- Pbcn CaB2O4(101) on P4/nbm BaAl2Te4(100): r²SCAN+rVV10 with HSE06 band edges valence-band offset (CaB2O4 minus BaAl2Te4) -3.53 eV, conduction-band offset (CaB2O4 minus BaAl2Te4) 1.68 eV
- P4mm BaTiO3(100) on I4/mmm Rb2HgO2(001): r²SCAN+rVV10 with HSE06 band edges valence-band offset (BaTiO3 minus Rb2HgO2) 0.944 eV, conduction-band offset (BaTiO3 minus Rb2HgO2) 0.836 eV
- MgO(100) [Fm-3m]/ZnSb(001) [Pbca] heterojunction: r²SCAN+rVV10 with HSE06 band edges valence-band offset (MgO minus ZnSb) -2.17 eV, conduction-band offset (MgO minus ZnSb) 3.86 eV
- MgSe(100) [Fm-3m]/ZnS(100) [F-43m] heterojunction: r²SCAN+rVV10 with HSE06 band edges valence-band offset (MgSe minus ZnS) 0.360 eV, conduction-band offset (MgSe minus ZnS) -0.507 eV
- P4/nmm LaOCl(001) on R3m GeTe(11-20): r²SCAN+rVV10 with HSE06 band edges valence-band offset (LaOCl minus GeTe) -3.30 eV, conduction-band offset (LaOCl minus GeTe) 1.59 eV
- InPS4(100) [I-4]/SnO2(101) [P4_2/mnm] heterojunction: r²SCAN+rVV10 with HSE06 band edges valence-band offset (InPS4 minus SnO2) 1.29 eV, conduction-band offset (InPS4 minus SnO2) 1.90 eV
- LaOCl(001) [P4/nmm]/BaSnO3(100) [Pm-3m] heterojunction, lattice match 2: r²SCAN+rVV10 with HSE06 band edges valence-band offset (LaOCl minus BaSnO3) -1.45 eV, conduction-band offset (LaOCl minus BaSnO3) 1.56 eV
- Al2O3(100) [C2/m]/InVO4(011) [Cmcm] heterojunction: r²SCAN+rVV10 with HSE06 band edges valence-band offset (Al2O3 minus InVO4) 1.97 eV, conduction-band offset (Al2O3 minus InVO4) 3.96 eV
- GaN(100) [F-43m]/BP(100) [F-43m] heterojunction, lattice match 2: r²SCAN+rVV10 with HSE06 band edges valence-band offset (GaN minus BP) -1.93 eV, conduction-band offset (GaN minus BP) -0.881 eV
- YOF(0001) [R-3m]/AlGa3N4(010) [Cm] [wurtzite (11-20)] heterojunction: r²SCAN+rVV10 with HSE06 band edges valence-band offset (YOF minus AlGa3N4) -1.96 eV, conduction-band offset (YOF minus AlGa3N4) 0.967 eV
- InSb(110) [F-43m]/Ge(110) [Fd-3m] heterojunction: r²SCAN+rVV10 with HSE06 band edges valence-band offset (InSb minus Ge) -0.398 eV, conduction-band offset (InSb minus Ge) -0.980 eV; vs measured: the interface of Ge with InSb: valence band offset 0 eV (in size, (110) face, amorphous Ge on InSb(110), photoemission), conduction band offset 0.5 eV (Ge's edge is the higher, (110) face, amorphous Ge on InSb(110), photoemission)
- CaSO4(100) [Cmcm]/MoTe2(0001) [P6_3/mmc] heterojunction: r²SCAN+rVV10 with HSE06 band edges valence-band offset (CaSO4 minus MoTe2) -3.74 eV, conduction-band offset (CaSO4 minus MoTe2) 3.27 eV
- SrO(100) [Fm-3m]/TlAlF4(001) [P4/mmm] heterojunction: r²SCAN+rVV10 with HSE06 band edges valence-band offset (SrO minus TlAlF4) 1.49 eV, conduction-band offset (SrO minus TlAlF4) 0.995 eV
- CaO(100) [Fm-3m]/Lu2SiO5(20-1) [C2/c] heterojunction: r²SCAN+rVV10 with HSE06 band edges valence-band offset (CaO minus Lu2SiO5) 0.854 eV, conduction-band offset (CaO minus Lu2SiO5) -0.351 eV
- TiO2(112) [I4_1/amd]/La3TaO7(100) [Cmcm] heterojunction: r²SCAN+rVV10 with HSE06 band edges valence-band offset (TiO2 minus La3TaO7) -2.82 eV, conduction-band offset (TiO2 minus La3TaO7) -4.15 eV
- RbCl(100) [Fm-3m]/Ge(100) [Fd-3m] heterojunction: r²SCAN+rVV10 with HSE06 band edges valence-band offset (RbCl minus Ge) -3.77 eV, conduction-band offset (RbCl minus Ge) 1.85 eV
- MoO3(100) [Pnma]/MgO(100) [Fm-3m] heterojunction: r²SCAN+rVV10 with HSE06 band edges valence-band offset (MoO3 minus MgO) -1.49 eV, conduction-band offset (MoO3 minus MgO) -4.97 eV
- GaSb(110) [F-43m]/Rb2PtS2(001) [Immm] heterojunction: r²SCAN+rVV10 with HSE06 band edges valence-band offset (GaSb minus Rb2PtS2) -0.0932 eV, conduction-band offset (GaSb minus Rb2PtS2) -1.89 eV
- GaS(0001) [P6_3/mmc]/SiS2(100) [Ibam] heterojunction: r²SCAN+rVV10 with HSE06 band edges valence-band offset (GaS minus SiS2) 0.818 eV, conduction-band offset (GaS minus SiS2) -0.781 eV
- NaCl(100) [Fm-3m]/CdS(100) [F-43m] heterojunction: r²SCAN+rVV10 with HSE06 band edges valence-band offset (NaCl minus CdS) -1.76 eV, conduction-band offset (NaCl minus CdS) 2.81 eV
- BeF2(10-10) [P3_121]/Ge2ON2(010) [Cmc2_1] heterojunction: r²SCAN+rVV10 with HSE06 band edges valence-band offset (BeF2 minus Ge2ON2) -3.84 eV, conduction-band offset (BeF2 minus Ge2ON2) 2.76 eV
- LiBr(100) [Fm-3m]/NaInS2(10-14) [R-3m] heterojunction: r²SCAN+rVV10 with HSE06 band edges valence-band offset (LiBr minus NaInS2) -0.700 eV, conduction-band offset (LiBr minus NaInS2) 2.63 eV
- NaBr(100) [Fm-3m]/CuAlO2(01-12) [R-3m] heterojunction: r²SCAN+rVV10 with HSE06 band edges valence-band offset (NaBr minus CuAlO2) -1.38 eV, conduction-band offset (NaBr minus CuAlO2) 0.457 eV
- SnS(100) [Pnma]/GeSe(100) [Pnma] heterojunction: r²SCAN+rVV10 with HSE06 band edges valence-band offset (SnS minus GeSe) 0.176 eV, conduction-band offset (SnS minus GeSe) 0.0735 eV
- CdS(10-10) [P6_3mc]/Cu2HgSiSe4(010) [Pmn2_1] heterojunction: r²SCAN+rVV10 with HSE06 band edges valence-band offset (CdS minus Cu2HgSiSe4) -0.708 eV, conduction-band offset (CdS minus Cu2HgSiSe4) 0.443 eV
- SrF2(110) [Fm-3m]/CdSiAs2(101) [I-42d] heterojunction: r²SCAN+rVV10 with HSE06 band edges valence-band offset (SrF2 minus CdSiAs2) -4.80 eV, conduction-band offset (SrF2 minus CdSiAs2) 2.82 eV
- GaP(110) [F-43m]/MgAl2C2(10-11) [P-3m1] heterojunction: r²SCAN+rVV10 with HSE06 band edges valence-band offset (GaP minus MgAl2C2) -0.670 eV, conduction-band offset (GaP minus MgAl2C2) -0.983 eV
- InGaO3(0001) [P6_3/mmc]/BiO2(100) [C2/c] heterojunction: r²SCAN+rVV10 with HSE06 band edges valence-band offset (InGaO3 minus BiO2) -0.248 eV, conduction-band offset (InGaO3 minus BiO2) 0.740 eV
- NaCl(100) [Fm-3m]/CuInS2(101) [I-42d] heterojunction, lattice match 2: r²SCAN+rVV10 with HSE06 band edges valence-band offset (NaCl minus CuInS2) -2.05 eV, conduction-band offset (NaCl minus CuInS2) 3.45 eV
- Ag2BaSnSe4(010) [I222]/KPrS2(0001) [R-3m] heterojunction: r²SCAN+rVV10 with HSE06 band edges (remark: 4f levels left out) valence-band offset (Ag2BaSnSe4 minus KPrS2) -0.514 eV, conduction-band offset (Ag2BaSnSe4 minus KPrS2) -2.72 eV
- F-43m BN(110) on C2/c Nb2O5(100): r²SCAN+rVV10 with HSE06 band edges valence-band offset (BN minus Nb2O5) 1.84 eV, conduction-band offset (BN minus Nb2O5) 3.53 eV
- InP(100) [F-43m]/NdN(100) [Fm-3m] heterojunction: r²SCAN+rVV10 with HSE06 band edges (remark: 4f levels left out) valence-band offset (InP minus NdN) -0.0572 eV, conduction-band offset (InP minus NdN) 0.829 eV